Calculated properties

mBEEF run on wulfenite (PbMoO4) [I4_1/a] finished: energy of formation = -2.0 eV per atom [lab value: formation enthalpy -1051.9 kJ/mol (wulfenite, 298.15 K)]
LDA run on CrTiTaC3 [Cm], neutral Ta vacancy (site 2 of 2), 24-atom cell finished: density of states within about 0.4 eV of the Fermi level = 0.430 states/eV per atom, net spin moment of the cell = 0.001 μB, largest spin moment on one atom = 0.002 μB
PET-MAD-S 1.6 (machine-learned potential) run on MgSc2Sn2 [P4/mbm], neutral antisite Sc on the Sn sublattice (Sc_Sn), 30-atom cell, from the pure elements finished: defect formation energy = 2.3 eV
MACE-MPA-0 (machine-learned potential) run on Fe6Ni8AlGa [Cmmm] finished: bulk modulus = 174 GPa
rVV10 run on Ge2MnSe4 [R-3m] (remark: doubtful: two programs disagree under rVV10) finished: spin polarisation near the Fermi level = -3.15 %
PBEsol run on TlHBr2, thin (100)-oriented layer, about 7 Å thick (on the ordered crystal's own axes), with Cl for the outermost Br finished: theoretical band gap = 2.8 eV
HSE06 run on Nb5S4 [I4/m], (101) slab, 12.5 Å film (remark: doubtful: it includes the strain energy of another functional's geometry) finished: surface energy = 1.5 J/m²
HSE06 run on Co3CuAl4 [P2/m], (110) slab, 11.5 Å film (remark: doubtful: it includes the strain energy of another functional's geometry) finished: surface energy = 2.0 J/m²